First-principles data

[rev-vdW-DF2] ZrNb2MoS8 (space group P3m1): formation enthalpy = -1.20 eV/atom
[WC] ScGa2AlN4 (space group Pmm2): formation enthalpy = -0.99 eV/atom
[DFT (PBEsol)] Sc4PtAuAg6 (space group I4mm): formation enthalpy = -0.51 eV/atom
[LAK] KNaZn3O4 (space group Cm) (remark: doubtful: it includes the strain energy of another functional's geometry): formation enthalpy = -1.71 eV/atom
[DFT (PBEsol)] LiAuH2 (space group R-3m): formation enthalpy = -0.27 eV/atom
[PET-OMAD-S (machine-learned potential)] RbNa2Ag3P2 (space group R-3m): formation enthalpy = -0.28 eV/atom
[r2SCAN meta-GGA] TiVInC (space group P63mc): formation enthalpy = -0.64 eV/atom
[r2SCAN meta-GGA] Cu2ZnPbS4 (space group Ama2): formation enthalpy = -0.43 eV/atom
[TM] ScAgNiGa (space group P-3m1) (remark: doubtful: it includes the strain energy of another functional's geometry): formation enthalpy = -0.38 eV/atom
[DFT (PBEsol)] CaIn2GeO6 (space group R3), ordering with R3 symmetry, 60% of pairs unlike: formation enthalpy = -1.93 eV/atom
[PET-OMAD-S (machine-learned potential)] Zn4S2SeTe (space group Aem2): formation enthalpy = -0.65 eV/atom
[rMS-RPBEl] SnSi7C2 (space group Imm2): formation enthalpy = 0.28 eV/atom